Simulation summary

- Cu(111) with adsorbed SiH₂OC(CF₃)(CHC(CF₃)(O)): rev-vdW-DF2 (remark: this method missed its lab check; some starts fell apart, so it may be short-lived) formation energy referenced to gas-phase H₂O, CH₄, SiH₄, HF and H₂ 8.55 eV
- the aqueous cleavage of the Si-Si bond of Si(SiH3)2(OH)-SiH3 (a cluster model of silicon) by HF2⁻ with NH4⁺, 3 further explicit waters, etchant at 1 mol/L, its parts already together, associative path: ωB97M-V/SMD//B3LYP-D4 (remark: this method missed its lab check) electronic energy of the reactant complex relative to the isolated reactants -33.1 kJ mol⁻¹, electronic energy of TS1 (Si–F bond formation) relative to the isolated reactants 1.7 kJ mol⁻¹, E_el(adduct intermediate) − E_el(separated reactants) -19.2 kJ mol⁻¹, electronic energy of the second transition state relative to the separated reactants (Si-Si breaks and H transfer) 37.1 kJ/mol, E_elec(PC) rel. to isolated reactants -123.9 kJ mol⁻¹
- conversion of adsorbed CH₃CH and adsorbed oxygen into adsorbed CH₂CH and adsorbed OH on Ir(211): RPBE//rev-vdW-DF2 (remark: not checked against measurements) reaction energy with each species adsorbed separately -0.13 eV
- gaseous PtS, name: platinum monosulfide: ωB97M-V without VV10//ωB97X-D3(BJ) (remark: not checked against measurements) α_iso (static, electronic) 8.74 Å3
- CaLiGe₂ (space group Pnma), r²SCAN geometry, b < a < c setting: PBEsol + Boltzmann transport with a constant relaxation time (remark: the same calculation in r2SCAN missed its lab check on Hall coefficients for a constant mean free path; so anisotropic that a polycrystal's value can lie far from the mean) ordinary low-field Hall coefficient R_H for B ∥ a at 295 K (negative for electrons) 5.10 ×10⁻¹⁰ m³/C, normal Hall coefficient at 295 K (low field along b, negative for n-type conduction) 13.4 ×10⁻¹⁰ m³/C, R_H (ordinary, B → 0, B ∥ c, T = 295 K, negative if electron-like) 5.39 ×10⁻¹⁰ m³/C, ordinary R_H at 295 K (low-field limit, directional average, negative if electron-like) 7.95 ×10⁻¹⁰ m³/C
- Ge_W in free-standing monolayer 2H-WSe₂: r²SCAN+rVV10 + SOC (remark: such values missed their lab check) (0/1+) defect level above the top of the valence band -0.20 eV, (0/1+) defect level below the bottom of the conduction band 1.61 eV, ε(+1/0) vs. vacuum -5.29 eV, (1-/0) defect level above the top of the valence band 0.69 eV, (1-/0) defect level below the bottom of the conduction band 0.72 eV, ε(0/-1) vs. vacuum -4.40 eV
- Hf₂Si₂O₅N₂ in the amorphous state, reaction Hf-N + NH3 → Hf-NH2 + H-N of one molecule with one Hf-N bond, at one 2.01 Å bond picked for a low transition state and for a low product, with the attacked Hf bonded to 4 O and 2 N, and the leaving N to 2 Si and 1 Hf at angles of 121° and 138° to the bond: PBE0-D3(BJ) on r²SCAN+rVV10 geometries (remark: not checked against measurements; a learned potential made the glass; other bonds change too; the search is unsure in glasses with a metal) energy of the pre-reaction complex relative to the gas-phase molecule and the bare glass -1.45 eV
- Ni₃SrGe₂ (space group P6₃/mmc): r²SCAN + SOC + Boltzmann transport (remark: the same calculation in r2SCAN missed its lab check) a-axis phonon-limited resistivity at 295 K 8.57 μΩ-cm, electrical resistivity due to phonon scattering at 295 K, current along c 226 μΩ-cm, phonon-limited electrical resistivity at 295 K, averaged over directions 12.6 μΩ-cm
- monoclinic HfO₂, Ta at the Hf position (TaHf), charge-state-specific ground-state geometry: r2SCAN (remark: the supercell may bias an open shell's anisotropy; not checked against measurements) lowest principal value of the force dipole tensor at defect charge q = 0 (positive when it dilates the crystal) -5.3 eV, middle principal value of the elastic dipole tensor P_ij at q = 0 (positive = expands the crystal) -2.1 eV, P_1 in the 0 charge state (elastic dipole principal values ordered P_1 ≥ P_2 ≥ P_3, positive for dilatation of the crystal) 0.3 eV
- a-Si₃N₄ slab terminated by NH₂ (4.3 nm⁻²) and NH (4.3 nm⁻²), (cyclopentadienyl)tris(dimethylamido)hafnium adsorbed on a full inhibitor layer of CF3COOH (bound by CF3COOH + NH2* → C2O2F3* + NH3; 3.4 per nm²), less one molecule per cell,, 1.16 nm² supercell: optB88-vdW//r²SCAN+rVV10 (remark: not checked against measurements; one patch of a glass that a learned potential made; the slab has a lower form) adsorption energy for molecular (undissociated) adsorption, negative if favorable -1.31 eV
- the reaction [RuCl2(CO)3]2(g) + 26/3 SiH2I2(g) → Ru2Si3(s) + 13/3 SiI4(g) + 4/3 SiHCl3(g) + 6 CO(g) + 8 H2(g): CCSD(T) with measured sublimation enthalpies and rev-vdW-DF2's formation energy of the solid heat of reaction at 298 K (ΔH) -2.75 eV
- amorphous ternary oxide containing indium and gallium in a mole ratio of 1 to 2, In atom (neighbours O at 2.07, 2.09, 2.11, 2.18 and 2.44 Å; nearest metal Ga at 3.12 Å; 2.35 Å from the defect) at an O vacancy (charge +1; the missing O was bonded to 2 In and 1 Ga; nearest metals Ga at 1.7 Å, In at 2.0 Å, In at 2.3 Å, Ga at 3.4 Å and Ga at 3.4 Å): HSE06 on r²SCAN geometries (remark: a learned potential made the glass; this form is never the stable one in HSE06) N_s↑ − N_s↓ in the atom's PAW sphere 0.004 electrons, p-projected spin density integrated over the atomic PAW sphere 0.002 electrons, local d spin magnetization in the PAW sphere 0.002 electrons